According to SevenNet-0 (machine-learned potential), orthorhombic TaNbN<sub>2</sub> [Pmm2, No. 25] (superlattice with a 1 + 1 repeat) has a V/N of 12 Å³/atom.

At the HSE06 hybrid DFT level, tetragonal Rb<sub>2</sub>MnCl<sub>4</sub> (dirubidium manganese tetrachloride) [I4/mmm, No. 139] (remark: not the ground state) shows a computed band gap of 3.9 eV.

At the HSE06 hybrid DFT level, fluorite-type platinum dialuminide shows a Hill-averaged Poisson ratio of 0.365, a speed of sound (longitudinal, polycrystalline) of 4.931 km/s, a transverse acoustic velocity v<sub>T</sub> in polycrystalline form of 2.273 km/s and a Θ<sub>D</sub> (elastic) of 295.6 K.

At the DFT (PBEsol) level, LiNbO3-type zinc tin trioxide shows an E<sub>f</sub> of -1.6 eV per atom.